Simulation summary

compound & symmetry & system & functional & hull distance of the fully Na-depleted structure [meV per atom] \\
\hline
Na$_3$Ni$_2$(SO$_4$)$_2$F$_3$ & Fmm2, #42 & element: Na & DFT-r2SCAN & 170 \\